Computed values

HSE06 predicts that the La_Ba defect in Ba2Mg6In in C2/m, monoclinic (substitution level 1/8) has an electronic density of states near the Fermi level (within about 0.4 eV) of 0.516 states/eV per atom.

GFN1-xTB (tight binding) gives a neutral Si vacancy (site 5 of 8) in SnGe5Si8 in Cm (28-atom cell) a calculated gap between the highest occupied and lowest unoccupied levels of 0.000 eV.